Simulation summary

r²SCANh predicts that Zr3GeO8 in I-42m has a static k value of 22.3.

phonons at Γ and the response to a field (r²SCAN+rVV10) gives Cd2Sn2SbP3 in C2 a static dielectric constant used in AMSET of 15.1 and an effective polar phonon frequency in energy units of 34 meV.

DFT-r2SCAN predicts that Cd2Au3Ba(310) surface in Cmcm has an electron work function of 3.29 eV.

DFT-r2SCAN gives PdMn3S6 in C2/m (remark: the magnetic order is undecided) a net spin moment of 0.00 μB/atom.

Boltzmann equation in r²SCAN predicts that Gd4NaS5 in I4/m (temperature: 300) (remark: without scattering by electrons or spins; metallic, and in good metals electrons carry most of the heat; the lattice part leaves out scattering by electrons, so may be too high) has a lattice thermal conductivity (κ_xx + κ_yy + κ_zz)/3 at room temperature in r2SCAN of 24.99 W/(m K), a worst-direction phonon thermal conductivity k_ph at room temperature (Boltzmann transport, r2SCAN) of 21.90 W/(m K) and a r2SCAN Boltzmann-transport lattice thermal conductivity anisotropy (highest/lowest direction) at room temperature of 1.42.

DFT-r2SCAN predicts that Ga5CuSc in P4/mmm has an average volume per atom of 16.6 Å³/atom.

r²SCAN+U gives TlCrO3 in Pnma a bulk modulus K of 196 GPa.

Boltzmann equation in the hybrid HSE06 predicts that stannite Cu2ZnGeSe4 in I-42m (temperature: 300) has an average lattice thermal conductivity at room temperature from the Boltzmann transport equation (HSE06) of 5.85 W/(m K), a lattice thermal conductivity along the least conductive direction at room temperature (BTE, HSE06) of 5.35 W/(m K), a lattice thermal conductivity anisotropy ratio κ_max/κ_min at room temperature (BTE, HSE06) of 1.14, a HSE06 mean relative line width of the phonon modes at room temperature from the Peierls-Boltzmann equation of 2.50 % and a fractional contribution of the wave-like channel to κ_ph at room temperature (BTE, HSE06 force constants) of 2.00 %. Measurements on Cu2ZnGeSe4 (phase not stated) find a thermal conductivity of 3.21 W/(m K) (300 K).

r²SCAN+rVV10 predicts that cubic SnBaO3 has a calculated density of 7.23 g/cm3, an E_hull (compound itself excluded from the hull) of -41 meV atom⁻¹ and a cohesive energy of 5.41 eV atom⁻¹. Measurements on it find a density of 7.24 g/cm³.

r²SCAN+rVV10 predicts that Sn3Ti2O10 in Cmm2 has a shear modulus G of 105 GPa and an elastic modulus of 272 GPa.

DFT-r2SCAN gives the (110) surface of Sc4TiNi5 in P4/mmm (no spin) a surface energy of 1.47 J/m².

DFT-r2SCAN predicts that TiThO4(110) surface in I41/a has a surface energy of 1.26 J/m².